Simulation summary

ScNi5Al7 in Imm2 by DFT-PBE => formation energy from the elements -0.6 eV/atom
antimony telluride, 2D sheet by revPBE+D3(BJ) => calculated Eg^dir 0.936 eV
InGaSe2 in R3m, +3% biaxial strain in the (0001) plane, other dimensions held by PET-OMat-S+D3(BJ) (machine-learned potential) (remark: without LO-TO splitting) => top zone-centre optical mode 247 cm⁻¹
B2 ScAl, -1.2% (001) biaxial strain by DFT-PBEsol => density ρ 3.218 g/cc, mean NN distance 2.889 angstrom, shortest center-to-vertex distance in the Al coordination polyhedron 2.889 angstrom, longest Al–X distance (X = first-shell neighbor) 2.889 angstrom, strain along the (001) plane normal 1.897 %
MnFe in P4/mmm by DFT-r2SCAN (remark: doubtful) => DOS within ~0.2 eV of EF 1.396 states/eV per atom, Fermi velocity averaged over the Fermi surface 3.340 10⁵ m/s
SnHfSiO6 in P2, +1% uniaxial strain along [010] by DFT-r2SCAN (remark: doubtful: it includes the strain energy of another functional's geometry) => strain energy per atom 0.248 meV atom⁻¹
H-LaBO3 in P21/m by MACE-MPA-0 (machine-learned potential) => lowest Γ-point phonon frequency excluding acoustic modes (imaginary reported as negative) -34.02 cm⁻¹
4H-CdTe in P63mc by DFT-PBEsol => hole conductivity effective mass (directional harmonic mean) 0.154 mₑ; vs observed: CdTe (zincblende, F-43m): hole mass = 0.66 m_e
Si6O in P-31m by MACE-MPA-0 (machine-learned potential) (remark: doubtful: it includes the strain energy of another functional's geometry) => formation energy from the elements 0.3 eV/atom
VPtNi2Si4 in Pm by PET-OMat-S (machine-learned potential) => lowest Γ-point phonon frequency excluding acoustic modes (imaginary reported as negative) 72.88 cm⁻¹
Pt2SnTe6 in P-3m1, uniaxial strain ∥ [1-100]: -1% by r2SCAN+D3(BJ) => DOS within ~0.2 eV of EF 0.440 states/eV per atom
4H-ZnS in P63mc by RPBE => calculated E_gap 2.0 eV; vs observed: band gap = 3.85 eV (4H)
thallium arsenic selenide in R3m by DFT-PBEsol (remark: doubtful: the gap is so narrow that the bands may be inverted) => electron effective mass m* 0.22 mₑ
Zr7Co6 in R-3m by DFT-PBEsol => cell volume per atom 16 Å^3/atom
titanium dioxide in P3_221, (0001) biaxial strain, ε∥ = +1.6%, ε⊥ = 0 by Buckingham (force field) => strain energy per atom 5.097 meV atom⁻¹, ⟨σ∥⟩ (tension positive) 2.327 GPa
NbW2TaSe8 in P3m1 by PBE+D3(BJ) => formation energy from the elements -0.7 eV/atom